With r2SCAN ΔSCF on r2SCAN+rVV10 geometries, we obtain for a C atom (in C2H5; bonded to 2 H and C, and to Hf of the surface) of reacted AlEt3 (split into C4H10Al (on Hf and O) and C2H5 (on Hf)) on bare monoclinic HfO2(001) (coverage 0.95 per nm²) (remark: not checked against measurements; the surface is metastable, as it has a lower form; other products may be lower) a C 1s core-level shift vs. C bonded to 2 H, C and Al in gas-phase Al(C2H5)3 of -0.89 eV, a C 1s core-level shift, initial-state term, relative to C with 2 H, C and Al neighbors in gaseous Al(C2H5)3 of 0.55 eV and a final-state relaxation contribution to the C 1s XPS shift relative to C bonded to 2 H, C and Al in the gas-phase AlEt3 molecule of -1.44 eV.